{"formula": "RbBa₂O", "sg": "Cmme", "xc": "linear response in PBEsol", "dimensionless e-ph coupling constant": 0.15}
{"formula": "Li₂BaGeO₄", "sg": "I4̄2m", "xc": "DD-r2SCANH with spin-orbit coupling", "E_g^dir − E_g (DD-r2SCANH) [eV]": 0.00}
{"formula": "GaPO3", "sg": "P21", "xc": "r²SCAN", "calculated density [g/cm3]": 3.40, "energy relative to the most stable decomposition products [meV atom⁻¹]": 212, "crystal binding energy relative to isolated atoms [eV per atom]": 4.87}
{"formula": "MgAlSbTe", "sg": "R3m", "xc": "HSE", "theoretical energy gap [eV]": 2.1}